First-principles data

SevenNet-l3i5 (machine-learned potential) gives VMoCr2C2 [Pm] a minimum optical phonon frequency ω_min at the Γ point (imaginary modes negative) of 97.87 cm⁻¹.

HSE06 gives tetragonal Ag₂Li₂TiS₄ [#121] a lattice parameter a of 5.917 Å, a c of 10.95 Å, a crystallographic density D_x of 3.515 g/cm3, a nearest-neighbor distance averaged over all atoms of 2.371 Å, a minimum first-shell distance around Ti of 2.256 Å and a longest Ti–neighbour distance in the first coordination sphere of 2.256 Å.

PBEsol+DMFT predicts that orthorhombic CrSI [#59] has a maximum long-time d-shell magnetic moment in the paramagnetic phase of 3.159 μB and a largest instantaneous d-shell magnetic moment of 3.364 μB.

PET-OMat-S+D3(BJ) (machine-learned potential) gives monoclinic Sc₄S₃Te₃ [#8] a shear modulus (VRH average) of 22.78 GPa, a Hill Young's modulus E_H of 57.03 GPa and a Hill-averaged Poisson ratio of 0.252.